Simulation summary

- amorphous SiO₂ film surface with an areal OH density of 4.1/nm², reaction C5H10F3OSi* + H* → C5H11F3OSi at a full inhibitor layer of (dimethylamino)dimethyl(3,3,3-trifluoropropyl)silane (bound by SiMe2(C2H4CF3)(NMe2) + H* → SiC5H10F3* + C2H7N; 2.1 per nm²), supercell area of 1.45 nm²: r2SCAN+rVV10 (remark: one patch of a glass that a learned potential made; the reference surface relaxed to a lower form; the slab has a lower form) newly formed O-Si bond length in the product 1.66 Å